First-principles data

| Compound | Symmetry | System | Theory | Result |
|---|---|---|---|---|
| Hf2Pt9Zn | P4/mmm | Zr substituting for Hf, 1 in 8 | r2SCAN+D3(BJ)-ATM+SOC | density of states within about 0.4 eV of the Fermi level 0.496 states/eV per atom |
| O<sub>4</sub>VZn<sub>2</sub> | Imma, orthorhombic | - | PBEsol+DMFT | largest lasting moment of a d shell in the paramagnet 0.996 μB; largest instantaneous moment of a d shell 1.544 μB |